rev-vdW-DF2//r²SCAN+rVV10 gives the etch step (*Si)2SiBr2 + HBr(g) → (*Si)SiBr3 + *SiH (HBr breaking the Si-Si back bond; once the site has reacted with 1 Br2) on silicon (100)-(2×1) with a single bromine on each dimer atom (1.18 nm² surface cell) (remark: not checked against measurements; includes the strain of a crowded layer; one ligand starts as a bridge to another atom; other bonds change too) a reaction energy (from the separated reactants to the product) of -1.67 eV.
DFT (LDA) gives a perovskite cell of 8 CaTiO3 units with co-substitution of 1 Ti by Ta and 1 O by N (minimum-energy configuration among those sampled, fully optimized, P1 symmetry, a ≤ b ≤ c in pseudocubic notation, monodomain, clamped-cell response at 0 K) (remark: the same calculation in r2SCAN+rVV10 missed its lab check; functionals disagree on how polar it is; the cell is polar, so this may be a frozen ferroelectric's response; r2SCAN+rVV10 overestimates undoped CaTiO3's permittivity) a mean static permittivity of 308, a static permittivity along a of 157, a static permittivity along b of 233 and a static permittivity along c of 530.
HSE06 + transition-state theory with a kT/h prefactor predicts that a Si dangling bond (backed by two Si and one Ge, a centre of the Pb family) near the interface of SiO2 on Si0.75Ge0.25(001) with the in-plane lattice parameter of the Si0.75Ge0.25 fixed to that of Si (0.9 Å into the Si0.75Ge0.25 from interface 1, total charge 0, reaction: Si-H → bare Si + H in a nearby bond) (remark: one path at one site in one model; more than one step, with one saddle converged; the products have a lower arrangement; this method missed its lab check) has a log10 of the zero-point-corrected reverse rate per second (at 125 °C) of 6.7 and a log10 of the zero-point-corrected reverse rate per second (at 400 °C) of 9.5.
DFT-r2SCAN predicts that an O atom (bonded to 1 In, 2 Ga and 1 Zn; 2.40 Å from the defect) at interstitial H (charge -1; as H on metal; nearest metals Ga at 1.8 Å, Zn at 1.9 Å, In at 2.0 Å, Ga at 3.3 Å and Zn at 3.7 Å) in a-InGaZnO (In:Ga:Zn = 2:2:1) (remark: such values missed their lab check; a learned potential made the glass; usually not the lowest form at this charge) has a quadrupole coupling C_Q of ¹⁷O of -4.25 MHz and a field-gradient asymmetry η of 0.67.
PBE0-D3(BJ) predicts that the gas-phase reaction Zn(OEt)2 + HF → ZnF(OEt) + EtOH (remark: not checked against measurements; the saddle lies below the separated products; the reactants first form a complex; the barrier from the reactants' complex may be much higher) has an activation enthalpy at 298 K (one step, from separated reactants) of -52.2 kJ/mol and an activation entropy at 298 K and 1 bar (one step, from separated reactants) of -147 J/(mol K).
harmonic transition-state theory on r²SCAN+rVV10//rev-vdW-DF2 predicts that dissociation of adsorbed Al(CH3)ClI into Al(CH3)Cl* and I* on Al-terminated Al3Ta(110) (remark: the same calculation in rev-vdW-DF2 missed its lab check on barriers) has a log10 of the forward rate constant in s⁻¹ (200 °C) of 8.3, a log10 of the forward rate constant in s⁻¹ (300 °C) of 9.1, a log10 of the forward rate constant in s⁻¹ (400 °C) of 9.6, a log10 of the backward rate constant in s⁻¹ (300 °C, per site at unit coverages) of 11.4 and a log10 of the reaction probability per collision from the gas (300 °C) of 0.0.
DD-PBE0 gives the N_O defect in a-In-Ga-Zn-O with a cation ratio of In:Ga:Zn = 2:1:2 (where the host O had one 1.97 Å bond to Zn and two bonds to In of 2.04 and 2.09 Å) (remark: a learned potential made the glass; not checked against measurements, and a related check on crystals missed; a single hole may be bound too weakly; one site in one model) a transition level below conduction band (+1/0) of 1.20 eV, a transition level below conduction band (0/-1) of 0.40 eV, a transition level above valence band (+1/0) of 2.02 eV and a transition level above valence band (0/-1) of 2.82 eV.
PBE0-D3(BJ) on r²SCAN+rVV10 geometries gives the reaction Si-O + HF → Si-F + H-O of one molecule with one Si-O bond in SiO2 (amorphous) (for one 1.65 Å Si–O bond selected for low product energy, attacked Si coordinated by 4 O, leaving O by 2 Si, Si–O–Si angle 157°) (remark: the same calculation in r2SCAN+rVV10 missed its lab check on reaction energies; a learned potential made the glass) a reaction energy (from the free gas and the empty glass, negative if favourable) of -1.07 eV.
r²SCAN + Boltzmann transport with electron-phonon scattering gives SrCu2Ga (R-3m) (remark: this method missed its lab check) a phonon-limited resistivity at 295 K (along a) of 9.91 μΩ cm, a phonon-limited resistivity at 295 K (along c) of 96.7 μΩ cm, a phonon-limited resistivity at 295 K (from the conductivity's mean over directions) of 14.1 μΩ cm and an electron mean free path at 295 K, as ρλ over the phonon-limited resistivity of 7.68 nm.
DFT-r2SCAN gives oxygen vacancy in a metal-insulator-metal structure with amorphous HfO2 and W(110) electrodes (interface #1, 1.2 Å from the electrode's outermost atomic layer, first shell of 1 Hf and 3 W, 8.8×10¹³/cm²) (remark: one site in one model; only its sign was checked against measurements) a shift of the electron barrier (positive if the effective work function rises) of 0.08 eV.
CCSD(T)//PBE0-D3(BJ) predicts that the gas-phase reaction [ZnBr2]2 → 2 ZnBr2 (remark: not checked against measurements) has a dissociation enthalpy at 298 K of 84.2 kJ/mol.
ωB97X-D3(BJ) gives gaseous Mo(allyl) (name: (allyl)molybdenum) a Hirshfeld charge on the Mo atom of 0.42 e, a Hirshfeld charge on the allyl ligand of -0.42 e, a Hirshfeld spin population on the Mo atom of 2.94 and a Hirshfeld spin population on the allyl ligand of 0.07.
PBE0-D3(BJ)//ωB97X-D3(BJ) predicts that the dipolar dissociation (DD) channel e⁻ + WF2Cl2 → Cl⁻ + [WF2Cl]⁺ + e⁻ (gas phase) (remark: not checked against measurements; a ground state's spin is unsure) has a thermochemical threshold energy at 0 K of 8.59 eV.
HSE06 ΔSCF on r²SCAN+rVV10 geometries gives an Al atom (in C2H7AlN; bonded to N and C, and to 3 N of the surface) of the adsorbed product of the step N-AlEt2* + NH3 → N-AlEt(NH2)* + C2H6 (earlier: AlEt3 monomer binds at N-H and loses Et as C2H6) on NH2- and NH-covered beta-phase Si3N4(0001) (6.0 and 6.0 per nm², respectively) (0.67 nm⁻² coverage) (remark: its lab check passed, but had no case like this; its calibration, in a metal, may not carry over; the product may have lower forms) a core-level Al 2p3/2 binding energy (from the vacuum level of the adsorbate-free surface, calibrated to one measured line) of 76.90 eV.
detailed balance with unit sticking on RPBE//rev-vdW-DF2 gives HCN* on Si-terminated IrSi(011) (setting with b < a < c) (remark: the same calculation in rev-vdW-DF2 missed its lab check on binding energies) a log10 of the desorption rate constant in s⁻¹ (200 °C) of 10.4, a log10 of the desorption rate constant in s⁻¹ (300 °C) of 11.5 and a log10 of the desorption rate constant in s⁻¹ (400 °C) of 12.3.
PBE0-D3(BJ)//ωB97X-D3(BJ) gives the ionizing collision of an electron with a free Si(CF3)Cl molecule producing Si(CF3) + Cl⁺ + 2e (remark: not checked against measurements) a thermochemical threshold energy at 0 K of 17.41 eV.